Simulation summary

the Boltzmann equation for a metal (on r2SCAN's electron-phonon coupling, with PBEsol's spin-orbit correction) gives NbWB3 (Cmcm) a conduction-electron mean free path at 300 K calculated with r2SCAN plus any correction for spin-orbit interaction of 5.2 nm, a phonon-limited electrical resistivity at 300 K (r2SCAN, including any spin-orbit correction) of 21.35 μΩ-cm, a ρ(300 K) for 8 nm × 8 nm wire (r2SCAN, SOC-corrected where applicable) of 22.3 μΩ-cm, a Drude transport lifetime τtr at T = 300 K of 7.28 fs, a resistivity along the most resistive direction divided by that along the least resistive (r²SCAN, any spin-orbit correction included) of 2.84 and a phonon-limited resistivity at 300 K along the most conductive direction (r2SCAN, with any spin-orbit correction) of 14.75 μΩ-cm.

r2SCAN meta-GGA predicts that Sn6Mn6Mg (P6/mmm) has a cell volume per atom of 19.1 Å³/atom.

the Boltzmann equation for a metal (on r2SCAN's electron-phonon coupling, with PBEsol's spin-orbit correction) predicts that IrZrSi (Pnma) has a conduction-electron mean free path at 300 K calculated with r2SCAN plus any correction for spin-orbit interaction of 1.9 nm, a phonon-limited electrical resistivity at 300 K (r2SCAN, including any spin-orbit correction) of 109.01 μΩ-cm, a ρ(300 K) for 8 nm × 8 nm wire (r2SCAN, SOC-corrected where applicable) of 98.1 μΩ-cm, a Drude transport lifetime τtr at T = 300 K of 6.09 fs, a resistivity along the most resistive direction divided by that along the least resistive (r²SCAN, any spin-orbit correction included) of 1.75 and a phonon-limited resistivity at 300 K along the most conductive direction (r2SCAN, with any spin-orbit correction) of 85.27 μΩ-cm.

r2SCAN meta-GGA gives CdLa2N (Cmcm) a ΔEf of -0.94 eV atom⁻¹.

r2SCAN+rVV10 gives Sr2TeBr2 (R-3m) a ΔEf of -2.23 eV atom⁻¹.

AMSET without the carriers' screening of phonons (r2SCAN's bands fitted to HSE06's, with spin-orbit coupling) predicts that ordered CuGaTe0.5S1.5 (C2) has a relative contribution of polar optical phonons to electron scattering in the pure crystal at 900 K of 92 %, an AMSET n-type PF_best/PF_worst at 900 K and the optimal doping for the best axis of 1.1, a (S²σ)_max along the best-performing axis (n-type, T = 900 K, AMSET) of 8.2 μW/(cm K²), an electron conductivity σn at 900 K (10¹⁹ electrons/cm³, AMSET) of 132 S/cm and an AMSET carrier mobility at an n-type doping level of 10¹⁹ cm⁻³ and T = 900 K of 82 cm²/Vs.

r2SCAN meta-GGA predicts that a (102)-oriented InCa2PN4 surface (P21) has a surface energy σ of 0.91 J m-2.

r2SCAN meta-GGA predicts that actinium dihydride (Fm-3m) has a cell volume per atom of 17.3 Å³/atom.

r2SCAN with the coupling to phonons gives Pd2Zn (I4/mmm) a Sommerfeld constant from r2SCAN with any spin-orbit coupling correction included of 2.33 mJ/(mol K²).

r2SCAN meta-GGA predicts that a (001)-oriented Sc2YS4 surface (Cmcm) has a surface energy σ of 0.69 J m-2.

r2SCAN meta-GGA predicts that YCu4P2 (P42/mnm) has a ρ(300 K) for 8 nm × 8 nm wire (r2SCAN, SOC-corrected where applicable) of 32.3 μΩ-cm, an electron Drude lifetime τD at T = 300 K from r2SCAN, with spin–orbit correction if any of 15.8 fs, a phonon-limited resistivity at 77 K from the Ziman formula (r2SCAN, including any spin-orbit correction) of 2.23 μΩ-cm, a r²SCAN intraband plasma frequency with spin-orbit coupling correction, if any of 4.25 eV, a temperature coefficient of the phonon-limited resistivity at 300 K (r2SCAN, with any spin-orbit correction) of 0.381 % per K and a resistivity along the most resistive direction divided by that along the least resistive (r²SCAN, any spin-orbit correction included) of 1.21.

HSE06 hybrid DFT gives ordered In0.5GaAl0.5O3 (Pna21) (temperature: 300) an average lattice thermal conductivity without isotope scattering at 300 K from the Boltzmann transport equation using HSE06 of 3.04 W/mK, a 4-phonon scattering normalised by total scattering for heat-transporting modes at 300 K (phonon Boltzmann equation, HSE06 hybrid DFT) of 12.2 % and a κ-weighted median phonon MFP (HSE06, BTE, 300 K) of 14.5 nm.